First-principles data

At the rev-vdW-DF2 level, N diffusion into the Si/Ti-terminated Ti$_{5}$Si$_{3}$(0001) surface (the most weakly bound atom of an adsorbed layer of 4.2 N atoms/nm² (2 per cell), with the others left on the surface, from its most stable site up to 2.15 Å deep to that 2.15 to 4.3 Å deep) (remark: not checked against measurements) shows an overall classical barrier height (ZPE excluded) of 2.71 eV, a zero-point energy correction to the barrier of -0.02 eV and a frequency factor at 300 °C of 7.4e+12 s⁻¹.